DFT results

When a free-standing (010) film of 6 cation layers cut from non-polar orthorhombic (Pbcn) Hf0.5Zr0.5O2 (indexed on a 4.9 × 5.7 × 5.2 Å cell, Hf and Zr in alternate planes, with 2 H2O taken up on each face per 26 Å² cell) is calculated with one-shot HSE06 on r2SCAN+rVV10 orbitals and geometries (remark: the same calculation in r2SCAN+rVV10 missed its lab check; it may have no barrier to the lower form; only metastable), the specific surface energy (mean of both faces, relative to the crystal and free H2O at 0 K) is 0.0 J m⁻² and the integral adsorption energy per H2O, starting from the uncovered film (negative for exothermic uptake) is -1.081 eV.
We ran PBEsol on r2SCAN+rVV10 geometries on an isolated slab with 7 metal-atom layers built from bulk ferroelectric Pca21 HfO2 in the (100) orientation (bulk P ∥ c, clean slab) (remark: not checked against measurements) and found that its specific surface energy (mean of both faces) is 1.6 J m⁻², its energy above the bulk monoclinic (P21/c) polymorph is 428.2 meV per cation, its E_rel of the parent crystal (reference: bulk monoclinic P21/c) is 60.0 meV per cation and its absolute difference in E_vac between the top and bottom surfaces is 0.01 eV.
When a free-standing (111) slab of nonpolar orthorhombic (Pbcn) ZrO2 with 5 cation layers (each surface loses 2 O per 48 Å² cell and gains 2 F per O lost, hkl referred to a 5.0 × 5.6 × 5.2 Å cell) is calculated with LDA on r2SCAN+rVV10 geometries (remark: not checked against measurements; the Pbcn crystal isn't quite a minimum), the specific surface energy (mean of both faces, relative to the crystal and free HF and H2O at 0 K) is -0.2 J m⁻², the E_rel w.r.t. bulk monoclinic P21/c, HF(g) and H2O(g) at 0 K is 134.6 meV per cation, the surface reaction energy for HF on the bare film, per O swapped for 2 F with H2O eliminated (negative if downhill) is -2.504 eV and the absolute difference in E_vac between the top and bottom surfaces is 0.00 eV.